Computed values

Within r2SCAN+rVV10, C18H13Br in P-1 is found to have an enthalpy of formation of 0.02 eV atom⁻¹.